r2SCAN+rVV10 predicts that CuZn₂F₈ (#2) has a magnetic moment of 0.0 μB per atom.
r2SCAN meta-GGA gives VFe₂Co (#123) a magnetic moment of 1.3 μB per atom.
r2SCAN meta-GGA predicts that Mn₂Rh₆B (#225) has a magnetic moment of 0.0 μB per atom.
r2SCAN meta-GGA predicts that ZrMn6Ge5Sb (P-6m2) has a magnetic moment of 0.0 μB per atom.
r2SCAN meta-GGA predicts that Tl₄HgPu₃O₁₂ (#229) has a magnetic moment of 0.3 μB per atom.
r2SCAN meta-GGA predicts that GdCuSi₂ (#63) has a magnetic moment of 0.0 μB per atom.
r2SCAN meta-GGA gives Sc₂ZrAl₂ (#63) a magnetic moment of 0.0 μB per atom.
r2SCAN meta-GGA predicts that Y8Sc (I4/mmm) has a magnetic moment of 0.0 μB per atom.
r2SCAN+rVV10 gives CuRe2(NH3)4O8 (P-1) a magnetic moment of 0.0 μB per atom.
r2SCAN meta-GGA predicts that TiCrRhAl (#216) has a magnetic moment of 0.5 μB per atom.
r2SCAN meta-GGA gives ZrMnFeP₂ (#119) a magnetic moment of 0.0 μB per atom.
r2SCAN meta-GGA predicts that Sr₂TiIrO₆ (#12) has a magnetic moment of 0.1 μB per atom.
r2SCAN meta-GGA gives Cs₂SrZn₃F₁₂ (#166) a magnetic moment of 0.1 μB per atom.
r2SCAN meta-GGA predicts that Mg2RuIr5B2 (P4/mbm) has a magnetic moment of 0.0 μB per atom.
r2SCAN+U predicts that K3CaNp2O9 (P3m1) has a magnetic moment of 0.1 μB per atom.
r2SCAN meta-GGA gives LiBaF₄ (#2) a magnetic moment of 0.2 μB per atom.
r2SCAN+U+rVV10 predicts that FeNpBr₆ (#162) has a magnetic moment of 0.0 μB per atom.
r2SCAN+U gives TlFeNpO₆ (#163) a magnetic moment of 0.0 μB per atom.
r2SCAN meta-GGA gives Ra₂ZnReO₆ (#225) a magnetic moment of 0.1 μB per atom.
r2SCAN meta-GGA predicts that Ca₃Ce₂NpN₆ (#12) has a magnetic moment of 0.2 μB per atom.
r2SCAN+rVV10 predicts that Sr₄BiAsN (#63) has a magnetic moment of 0.1 μB per atom.
r2SCAN meta-GGA gives Ca₆MnN₅ (#193) a magnetic moment of 0.0 μB per atom.
r2SCAN+U+rVV10 gives FePdCl₆ (#15) a magnetic moment of 0.0 μB per atom.
r2SCAN meta-GGA predicts that Ti₃TaNb₄ (#71) has a magnetic moment of 0.3 μB per atom.
r2SCAN meta-GGA predicts that TaMnRuAl (P4mm) has a magnetic moment of 0.0 μB per atom.
r2SCAN meta-GGA predicts that Nb2CoSi2 (Immm) has a magnetic moment of 0.1 μB per atom.
r2SCAN meta-GGA predicts that Sc₄ZrNi (#123) has a magnetic moment of 0.0 μB per atom.
r2SCAN meta-GGA predicts that Cd₂RhNpO₈ (#65) has a magnetic moment of 0.0 μB per atom.
r2SCAN+U predicts that iron cordierite Fe₂Al₄Si₅O₁₈ has a magnetic moment of 0.0 μB per atom.
r2SCAN+rVV10 gives Na(BF4)2 (C2/m) a magnetic moment of 0.1 μB per atom.
r2SCAN meta-GGA gives CsCl-type GdCd (#221) a magnetic moment of 3.9 μB per atom.
r2SCAN+U predicts that Ba₂NpHfO₆ (#12) has a magnetic moment of 0.0 μB per atom.